Computed values

formula  space group  functional  volume [Å³/atom]
Pt3TeSe3S2  Cm  rev-vdW-DF2  21.1